## a-InGaZnO$_4$ at a low density of 4.75 g/cm³, Ga atom (bonded to 4 O; 3.93 Å from the defect) at an O vacancy holding two H (charge 0; as two H on metals; the missing O was bonded to 1 In, 1 Ga and 1 Zn; nearest metals Ga at 2.0 Å, Zn at 2.2 Å, In at 2.2 Å, Ga at 3.0 Å and Zn at 3.7 Å)
LAK on r2SCAN geometries results
remark: such values missed their lab check; a learned potential made the glass
quadrupole coupling C_Q of ⁷¹Ga: 27.3 MHz

## EtOH adsorbed on α-cristobalite SiO2(101) with 4.9 F per nm², coverage 0.61 per nm², intact
CCSD(T)-corrected RPA+rSE//r2SCAN+rVV10 results
remark: not checked against measurements
adsorption energy (negative if bound): -0.42 eV